DFT results

Task: estimate the transition-state theory on r2SCAN+rVV10 result for the reaction Hf-O + H2O → Hf-OH + H-O of one molecule with one Hf-O bond in glassy HfSiO₄ (attack at the Hf of one HfO6 unit, 2.07 Å bond taken as typical, leaving O shared by 3 Hf at 98° and 138° to this bond) (remark: not checked against measurements; a learned potential made the glass; other bonds change too; the search is unsure in glasses with a metal; the attacked bond doesn't fully break; no tunnelling or back reaction).
Answer: lg r at 400 °C (reaction frequency r per bond in s⁻¹, gas uptake equilibrated at 1 bar) 2.8 and lg r at 900 °C (reaction frequency r per bond in s⁻¹, gas uptake equilibrated at 1 bar) 4.3

Q: What does r2SCAN+rVV10 give for the reaction N-H* + Ru(PhEt)(Et-chd) → N-Ru(Et-chd)(PhEt·H)* (Ru(PhEt)(Et-chd) = (1-ethyl-1,4-cyclohexadiene)(ethylbenzene)ruthenium) at a full inhibitor layer of acetic acid (bound by AcOH + NH2* → C2H3O2* + NH3; 4.3 per nm²) on amorphous Si₃N₄ with 4.3×10¹⁴ cm⁻² NH₂ and 4.3×10¹⁴ cm⁻² NH (1.16 nm² supercell) (remark: one patch of a glass that a learned potential made; the slab has a lower form)?
A: The Bader charge of the reacting N atom at the transition state is -2.06 e, the Bader charge of the reacting H atom at the transition state is -0.04 e, the Bader charge of the reacting Ru atom at the transition state is 0.84 e and the Bader charge of the reacting C atom at the transition state is -0.08 e.

Q: What does rev-vdW-DF2//r2SCAN+rVV10 give for Ta(NMe2)5 adsorbed on bare anatase TiO2(101) (molecularly adsorbed at 0.52 per nm²) (remark: not checked against measurements)?
A: The E_ads (negative for stable adsorption) is -1.03 eV.

Task: estimate the r2SCAN+rVV10 result for wz-AlN:Ca,Si with 8.33% Ca and 8.33% Si as percentages of all cation sites ((0001)-oriented film at 0% biaxial strain, single Al₄₀Ca₄Si₄N₄₈ special quasirandom structure) (remark: this method missed its lab check).
Answer: electromechanical coupling coefficient k_t² 7.3 %

Task: estimate the rev-vdW-DF2 result for MeSH adsorbed on bare C54-TiSi2(001) (molecularly adsorbed at 0.64 per nm²) (remark: not checked against measurements; the thin slab distorts; the surface is metastable, as it has a lower form).
Answer: E_ads (negative for stable adsorption) -1.14 eV

Task: estimate the DFT-LDA result for perovskite SrTiO₃ with 1 Mg and 1 W both substituting for Ti per 4 formula units (lowest arrangement found, stress-free, space group P-1, pseudocubic axes a ≤ b ≤ c, single domain at 0 K and fixed strain) (remark: the same calculation in r2SCAN+rVV10 missed its lab check; omits the quantum motion that keeps real SrTiO3 non-polar).
Answer: relative permittivity ε_r in the a direction from the D–E chord between ±1 MV/cm 89.5, field-induced polarization along a at 1 MV/cm 7.83 μC/cm2 and stored energy density at 1 MV/cm along a 3.56 J/cm³

Task: estimate the rev-vdW-DF2 result for the reaction CHCHC* → CHC* + CH* on Si-terminated Mo3Si(110).
Answer: C–C separation in the transition state of the bond undergoing scission 2.08 angstrom, absolute value of the transition-state imaginary frequency, frozen slab 297 1/cm, net charge on the adsorbate at the saddle point (Bader partitioning) -2.32 e and zero-point vibrational energy correction to the forward reaction barrier -0.13 eV

Task: estimate the DFT (r2SCAN) result for the 22 O atoms (those within 4 Å of the defect) at an O vacancy holding one H (charge -1; as H on metal; the missing O was bonded to 2 Ga and 2 Zn; nearest metals Ga at 1.4 Å, Ga at 1.7 Å, Ga at 2.1 Å, Ga at 3.0 Å and Ga at 3.6 Å) in amorphous Ga-Zn-O with Ga:Zn = 5:1 (remark: not checked against measurements; a learned potential made the glass; metals trap two of the electrons, and in HSE06 such forms are almost never as stable as charge +1; without the cell's charged background, about 0.2 eV higher per unit of positive charge).
Answer: site-averaged initial-state O 1s CLBE shift relative to the same sites without the defect -0.13 eV

Task: estimate the HSE06 on r2SCAN geometries result for an In atom (bonded to 6 O at 2.16 to 2.23 Å) in amorphous InGaZnO₄ quenched at 270 K/ps (quenched sample no. 1, free of defects) (remark: such values missed their lab check, which had only other elements; a learned potential made the glass).
Answer: ¹¹⁵In NQCC (C_Q) 167 MHz

Task: estimate the PBE0-D3(BJ)/SMD//B3LYP-D4 with no outer waters result for the reaction [Si(OH)₄] + HF ⇌ [SiF(OH)₃] + H₂O in aqueous solution (remark: not checked against measurements, and ωB97M-V/SMD's mean absolute error on binding constants is 8.1 log units).
Answer: log_10 K (25 °C) 6.3

Q: What does ωB97X-D3(BJ) give for gaseous Fe(CO)3(NMe3)⁻ (doublet, anion of: tricarbonyl(trimethylamine)iron)?
A: The highest Hirshfeld spin density on any one CO ligand is -0.08 and the Hirshfeld spin population on the trimethylamine ligand is 0.04.

Q: What does r2SCAN+rVV10//rev-vdW-DF2 give for the elementary step Ir(cyclo[CCHCHCHCH])(CO)₂(ads) → Ir(CO)₂(ads) + cyclo[CCHCHCHCH](ads) on the Ir(211) surface (remark: this method puts whole depositions too far uphill)?
A: The reaction energy for separately adsorbed reactants and products is -0.06 eV.